Calculated properties

When orthorhombic ruthenium aluminum silicide RuAl2Si (Pna21) is calculated with DFT (r2SCAN), the density ρ is 5.06 g/cc, the signed distance to the hull of all other phases (positive above) is 137 meV/atom, the E_coh is 4.98 eV per atom and the DOS(EF) is 0.26 per eV per atom. When orthorhombic AgFeO(SeO3) (P212121) is calculated with r2SCAN+U+rVV10, the density ρ is 5.64 g/cc and the signed distance to the hull of all other phases (positive above) is 73 meV/atom. When rhombohedral Fe3Co3Pt2 intermetallic (R-3m) is calculated with DFT (r2SCAN), the density ρ is 12.12 g/cc, the signed distance to the hull of all other phases (positive above) is 92 meV/atom, the E_coh is 5.11 eV per atom and the DOS(EF) is 0.62 per eV per atom. When monoclinic cobalt gold oxide Co2Au2O5 (C2/m) is calculated with r2SCAN+U, the density ρ is 9.22 g/cc, the signed distance to the hull of all other phases (positive above) is 55 meV/atom and the DOS(EF) is 0.15 per eV per atom.